Compound  Functional  Remark  Result
PtSb(10-11) [P6_3/mmc] deposited on Ba2PdF6(100) [Cmce]  r2SCAN+rVV10  this method failed a lab check: work of separation  work of separation W_sep 0.59 J/m^2
Nb3Si2(110) [P4/mbm] deposited on SrTiO3(110) [Pm-3m]  r2SCAN+rVV10  this method failed a lab check: work of separation  work of separation W_sep 2.18 J/m^2
P42/mnm GeO2(100) on P4/nmm BaHBr(001)  r2SCAN+rVV10  -  work of separation W_sep 0.57 J/m^2; minimum interfacial distance 2.80 Å; interface dipole 0.84 eV
Sc(0001)/FeB-structured TiB(101) interface  r2SCAN+rVV10  -  work of separation W_sep 4.01 J/m^2; W_adh (upper limit 2 × metal surface energy) 3.00 J/m^2; contact angle 0 deg; interface distance d_int 1.43 Å
P21/m MoTe2(001) on C2/m In2Si2O7(010)  r2SCAN+rVV10  this method failed a lab check: work of separation  work of separation W_sep 0.76 J/m^2
Th(100) [Fm-3m] deposited on Ca3VN3(100) [Cmcm]  r2SCAN+rVV10  this method failed a lab check: work of separation  work of separation W_sep 1.41 J/m^2
ZnSiAs2(110) [I-42d] deposited on MgAs4(100) [P4_12_12]  r2SCAN+rVV10  -  work of separation W_sep 0.78 J/m^2; minimum interfacial distance 2.34 Å; interface dipole 0.21 eV
P-6m2 TaN(10-10) on Pm-3m ScAl3(100)  r2SCAN+rVV10  -  work of separation W_sep 2.97 J/m^2; minimum interfacial distance 1.91 Å; CPD 1.05 eV
HfTe2(0001) [P-3m1] deposited on SiC(110) [F-43m]  r2SCAN+rVV10  this method failed a lab check: work of separation  work of separation W_sep 0.34 J/m^2
Mo3B2(100) [P4/mbm] deposited on MnF2(101) [P4_2/mnm]  r2SCAN+rVV10  this method failed a lab check: work of separation  work of separation W_sep 1.31 J/m^2
WS2(0001) [P6_3/mmc] deposited on InN(11-20) [P6_3mc]  r2SCAN+rVV10  -  work of separation W_sep 0.45 J/m^2; minimum interfacial distance 2.96 Å; interface dipole -0.42 eV
InGaAs2(112) [P-4m2] [zincblende (110)] deposited on Lu2O3(110) [Ia-3]  r2SCAN+rVV10  -  work of separation W_sep 0.69 J/m^2; minimum interfacial distance 1.96 Å; interface dipole 1.65 eV
P21/m MoTe2(001) on P-3m1 Ti2O(01-11)  r2SCAN+rVV10  -  work of separation W_sep 1.26 J/m^2; minimum interfacial distance 2.65 Å; CPD 1.19 eV
I4/mmm Y2BiO2(001) on P4/mmm CoPt(001)  r2SCAN+rVV10  -  work of separation W_sep 3.78 J/m^2; minimum interfacial distance 3.10 Å; CPD -1.13 eV
InGaZnO4(11-20) [R3m] deposited on GeSe(100) [Pnma]  r2SCAN+rVV10  -  work of separation W_sep 0.67 J/m^2; minimum interfacial distance 1.93 Å; interface dipole -0.18 eV
Lu2O3(100) [Ia-3] deposited on SnO(001) [P4/nmm]  r2SCAN+rVV10  -  work of separation W_sep 0.68 J/m^2; minimum interfacial distance 2.21 Å; interface dipole -0.56 eV
Pt(100) [Fm-3m] deposited on NdSF(001) [P4/nmm]  r2SCAN+rVV10  this method failed a lab check: work of separation  work of separation W_sep 2.28 J/m^2
Ag(001)/Ta-terminated TaN(10−11) (tungsten carbide type) interface  r2SCAN+rVV10  -  work of separation W_sep 2.86 J/m^2; W_adh (upper limit 2 × metal surface energy) 2.59 J/m^2; contact angle 0 deg; interface distance d_int 2.34 Å
AlN(10-10) [P6_3mc] deposited on Te(10-10) [P3_121]  r2SCAN+rVV10  -  work of separation W_sep 0.73 J/m^2; minimum interfacial distance 2.07 Å; interface dipole 0.17 eV
NaInS2(10-14) [R-3m] deposited on CdZnTe2(100) [P-4m2] [zincblende (110)]  r2SCAN+rVV10  -  work of separation W_sep 0.28 J/m^2; minimum interfacial distance 2.72 Å; interface dipole -1.04 eV
Bi2MoO6(100) [Pca2_1] deposited on La2Si2O7(011) [P2_1/c]  r2SCAN+rVV10  -  work of separation W_sep 1.22 J/m^2; minimum interfacial distance 2.10 Å; interface dipole 1.80 eV
BN(100) [F-43m] deposited on CaZnF4(001) [I4_1/a]  r2SCAN+rVV10  -  work of separation W_sep 2.81 J/m^2; minimum interfacial distance 1.46 Å; interface dipole 2.27 eV
Ge(100) [Fd-3m] deposited on ZnGa2O4(100) [Fd-3m]  r2SCAN+rVV10  -  work of separation W_sep 1.45 J/m^2; minimum interfacial distance 1.83 Å; interface dipole -0.69 eV
MnPt(001) [P4/mmm] deposited on AgCuS(010) [Cmcm]  r2SCAN+rVV10  this method failed a lab check: work of separation  work of separation W_sep 2.24 J/m^2
Sb(0001)/cubic perovskite-structured SrMoO3(110) interface  r2SCAN+rVV10  -  work of separation W_sep 0.57 J/m^2; W_adh (upper limit 2 × metal surface energy) 0.57 J/m^2; contact angle 25 deg; interface distance d_int 2.46 Å
LiCoO2(10-14) [R-3m] deposited on Ca3WO6(001) [P2_1/c]  r2SCAN+rVV10  -  work of separation W_sep 1.59 J/m^2; minimum interfacial distance 1.92 Å; interface dipole 0.47 eV
WP2(111) [Cmc2_1] deposited on SrAg5(10-10) [P6/mmm]  r2SCAN+rVV10  -  work of separation W_sep 1.90 J/m^2; minimum interfacial distance 2.41 Å; CPD 1.52 eV
Cu2ZnSiTe4(001) [I-42m] deposited on AgAlS2(101) [I-42d]  r2SCAN+rVV10  -  work of separation W_sep 0.61 J/m^2; minimum interfacial distance 2.23 Å; interface dipole -0.58 eV
Nb3Sn(100) [Pm-3n] deposited on CuSe2(010) [Pnnm]  r2SCAN+rVV10  -  work of separation W_sep 3.31 J/m^2; minimum interfacial distance 2.46 Å; CPD -1.57 eV
NaScO2(10-14) [R-3m] deposited on Ba2ZnN2(001) [I4/mmm]  r2SCAN+rVV10  -  work of separation W_sep 0.72 J/m^2; minimum interfacial distance 2.14 Å; interface dipole 1.54 eV
Ni2Si(100) [Pnma] deposited on Ta3I7(001) [Cmce]  r2SCAN+rVV10  this method failed a lab check: work of separation  work of separation W_sep 0.64 J/m^2
C2/m Ga4GeO8(001) on Pbam PbZrO3(001)  r2SCAN+rVV10  -  work of separation W_sep 1.88 J/m^2; minimum interfacial distance 1.94 Å; interface dipole 2.74 eV